DFT results

formula & system & functional & remark & harm. freq. [cm⁻¹] \\
\hline
a-SiO$_2$ surface at a coverage of 4.1 OH/nm² & band of the antisymmetric C-H stretch of CH3 bonded to N (mixed with the symmetric C-H stretch of CH3 bonded to C; the lower in wavenumber of 2 such; one mode per cell) at the reacting site after the step O-H* + (O)2Hf(NEtMe)2* → (O)3Hf(NEtMe)* + HNEtMe (earlier: Hf(NEtMe)4 binds at O-H and loses NEtMe as HNEtMe, then the grafted group loses NEtMe as HNEtMe to another O-H), computational cell 1.5 nm² in area & rev-vdW-DF2 & such values missed their lab check in r2SCAN+rVV10; one small patch, and a learned potential made the glass; the product may have lower forms & 2945 \\